DFT results

Calculations on a V_O+2H defect near the interface of Al2O3 on GaAs(001) with an Ga-terminated surface (0.1 Å into the amorphous Al2O3 from interface 1, the upper cation-terminated (001) face of GaAs against Al2O3) with HISS (remark: one site in one model; one charge is only metastable; the same calculation in HSE06 missed its lab check) yield an E(0/-1) − EV, with EV of GaAs of 2.25 eV.
With HSE, we obtain for an As vacancy near the pseudomorphic In0.5Ga0.5P/GaAs(001) interface (2.1 Å into the GaAs from interface 1, at a site bonded to 4 Ga) (remark: one site in one model; one charge is only metastable; includes a wider rearrangement of the stack; this method missed its lab check) an E(-1/-2) − EV, with EV of GaAs of 1.28 eV, an E_CBM(GaAs) − ε(-1/-2) of -0.03 eV, an E(-1/-2) − EV, with EV of In0.5Ga0.5P of 1.64 eV and an E_CBM(In0.5Ga0.5P) − ε(-1/-2) of 0.12 eV.
Calculations on an As vacancy near the interface of pseudomorphic Al0.25Ga0.75As on GaAs(001) (3.5 Å into the GaAs from interface 1, at a site bonded to 4 Ga) with TASK (remark: one site in one model; one charge is only metastable; the same calculation in HSE06 missed its lab check) yield an E(+3/+2) − EV, with EV of GaAs of -0.06 eV, an E(+3/+1) − EV, with EV of GaAs of -0.22 eV and an E(+2/+1) − EV, with EV of GaAs of -0.39 eV.
With HSE, we obtain for a Ga-site vacancy close to the HfO2/GaAs(110) interface (1.1 Å into the GaAs from interface 2, the lower (110) face of GaAs against HfO2, at a site bonded to 3 As + 1 O) (remark: one site in one model; one charge is only metastable; includes a wider rearrangement of the stack; the defect moves or rebonds away from this site; not converged with the cell's size; this method missed its lab check) an E(-1/-2) − EV, with EV of GaAs of 1.51 eV, an E_CBM(GaAs) − ε(-1/-2) of -0.26 eV, a (-1/-2) charge transition level above the a-HfO2 VBM of 4.63 eV and an EC − Et (-1/-2, a-HfO2) of 0.93 eV.